According to DFT-r2SCAN, Rb2AgF6 in #139 has a magnetization M of 0.00 Bohr magnetons per atom.

According to DFT-r2SCAN, CsCd4P3 in #123 has a magnetization M of 0.00 Bohr magnetons per atom.

At the DFT-r2SCAN level, Mn3SeS2 in #71 shows a magnetization M of 0.00 Bohr magnetons per atom.

According to r²SCAN+rVV10, AgRe3Se5 in P-1 has a magnetization M of 0.00 Bohr magnetons per atom.